Calculated properties

tetragonal Zr₂As (I4/mmm), +2% uniaxial strain along [001], other dimensions held / DFT (PBEsol) (remark: without LO-TO splitting) / top zone-centre optical mode: 279 cm⁻¹
trigonal La₂CN₂O₂ (P3̄m1) / PET-MAD-S 1.6 (machine-learned potential) (remark: without LO-TO splitting) / top zone-centre optical mode: 2032 cm⁻¹